Simulation summary

the reaction 3 RhF6(g) + 17/4 Si2H6(g) → Rh3Si4(s) + 9/2 SiF4(g) + 51/4 H2(g) / ωB97M-V with measured sublimation enthalpies and rev-vdW-DF2's formation energy of the solid (remark: this method missed its lab check) / heat of reaction at 298 K (ΔH) -62.07 eV